Crystal & Space group & System & Functional & Remark & E$_{vac}$ − E$_{VBM}$ [eV] & lab value \\
\hline
(110)-oriented ordered NaCl$_{0.8}$Br$_{0.2}$ surface & No. 12 & film 7.6 angstroms in thickness & v2-sregTM & - & 6.53 & - \\
Cu2HgSiSSe3 & Cm & (010) surface, 8.0 Å film & PBEsol & - & 5.52 & - \\
(11$\bar{2}$0)-oriented CuPt-ordered In$_{0.5}$Ga$_{0.5}$Sb surface & - & film 4.5 angstroms in thickness & LDA & - & 5.01 & - \\
LiAgC$_{2}$ (lithium silver carbide) & No. 187 & (11$\bar{2}$0)-oriented surface, film 9.4 angstroms in thickness & r²SCAN & - & 6.01 & - \\
HgS (mercury sulfide) & No. 59 & (100)-oriented surface, film 8.4 angstroms in thickness & SCAN+rVV10 & - & 6.03 & HgS (phase not stated): ionisation energy 5.9 eV (photoelectric threshold) \\
NaAlSe$_{2}$ (sodium aluminum selenide) & No. 12 & (001)-oriented surface, film 11.3 angstroms in thickness & HSE06 & - & 6.87 & - \\
(001)-oriented Y$_{2}$OS$_{2}$ surface & No. 14 & film 13.4 angstroms in thickness & PBEsol & - & 6.01 & - \\
MgCN2 & R-3m & (11-20) surface, 9.8 Å film & r²SCAN & - & 5.64 & - \\
(010)-oriented ordered In$_{1.5}$Ga$_{0.5}$NAs surface & No. 8 & film 3.8 angstroms in thickness & HSE06 & - & 5.83 & - \\
Bi3InSb2Te9 & Cm & sheet, 2 layers & r2SCAN+D3(BJ) & doubtful & 5.27 & - \\
(100)-oriented ZnAlNO surface & No. 29 & film 11.0 angstroms in thickness & r²SCAN & - & 5.66 & - \\
(11$\bar{2}$0)-oriented ordered GeS$_{0.5}$Se$_{0.25}$Te$_{0.25}$ surface & No. 160 & film 3.9 angstroms in thickness & PBEsol & - & 4.98 & - \\
(010)-oriented ordered In$_{0.6}$Ga$_{0.4}$P$_{0.4}$As$_{0.6}$ surface & No. 8 & film 4.1 angstroms in thickness & LDA & - & 5.40 & - \\
Y$_{2}$Ge$_{3}$N$_{4}$O$_{3}$ & - & (100) slab, ≈8-Å-thick layer, indices in the ordered crystal's lattice basis & LDA & - & 4.78 & - \\
In5P2As2Sb & Cm & (010) surface, 4.3 Å film & HISS & - & 5.76 & - \\
ordered Zr$_{0.5}$Ti$_{0.5}$O$_{2}$ & - & (110) slab, approximately 7 Å in thickness, {100}-oriented with respect to the parent tetragonal axes & HSE06 & - & 8.60 & - \\
CuBiS$_{2}$ (copper bismuth sulfide) & No. 166 & (11$\bar{2}$0)-oriented surface, film 8.3 angstroms in thickness & r²SCAN & - & 5.14 & - \\
(010)-oriented LiCNS surface & No. 62 & film 7.3 angstroms in thickness & PBEsol+D3(BJ) & doubtful: the cells may differ in a second way, such as a distortion that only some of them made, so their differences needn't come from the stated change & 6.19 & - \\
(010)-oriented CuInSTe surface & No. 9 & film 8.2 angstroms in thickness & PBEsol & - & 5.00 & - \\
(110)-oriented triclinic CuWO$_{4}$ surface & - & film 10.3 angstroms in thickness & HSE06 & not the ground state & 7.98 & - \\
(100)-oriented Ag$_{2}$HgGeSe$_{4}$ surface & No. 121 & film 14.7 angstroms in thickness & r2SCAN+D3(BJ) & - & 6.05 & - \\
ordered HfSe$_{1.5}$Te$_{0.5}$ & No. 6 & 2D slab, thickness of 2 layers & mBEEF & doubtful & 5.37 & - \\
(001)-oriented K$_{2}$MoO$_{2}$S$_{2}$ surface & No. 15 & film 12.3 angstroms in thickness & PBEsol & - & 5.83 & - \\
RbIn$_{4}$I$_{5}$ (rubidium indium iodide) & - & (100) slab, t$_{film}$ ≈ 11 Å, surface ∥ parent {310}_cubic, outermost In → Tl & r²SCAN & - & 4.69 & - \\
TlCuBiCl$_{6}$ (thallium copper bismuth chloride) & No. 5 & (100)-oriented surface, film 13.8 angstroms in thickness & r2SCAN+rVV10 & - & 7.02 & - \\
MgZnSi2O6 & C2/c & (110) surface, 12.9 Å film & r2SCAN+rVV10 & - & 7.31 & - \\
BaTlSb (barium thallium antimonide) & No. 186 & (10$\bar{1}$0)-oriented surface, film 8.4 angstroms in thickness & WC & - & 2.77 & - \\
(11$\bar{2}$0)-oriented CaHSBr surface & No. 186 & film 10.8 angstroms in thickness & TASK & - & 6.49 & - \\
(100)-oriented Sc$_{2}$GeTe$_{4}$ surface & No. 119 & film 5.8 angstroms in thickness & r²SCAN & - & 5.08 & - \\
RbNa2Bi & Fm-3m & (110) surface, 11.3 Å film & HISS & - & 2.91 & - \\
KZnP (potassium zinc phosphide) & - & (11$\bar{2}$0) slab, approx. thickness 8 Å, Rb instead of the outermost K & N12-SX & - & 3.70 & - \\
(010)-oriented ordered In$_{0.5}$Al$_{0.5}$S surface & No. 46 & film 18.0 angstroms in thickness & HISS & - & 5.48 & - \\